Computed values

When CsCrSnS4 (space group Pm) is calculated with r2SCAN+rVV10, the formation energy is -1.0 eV per atom.